Compound; Space group; System; Method; Average volume per atom [Å3/atom]
AuYH4; Cmmm; at 4.5 GPa; PBE+D3(BJ); 9.9
LaFeIn2; Cmmm; -; revPBE; 26.1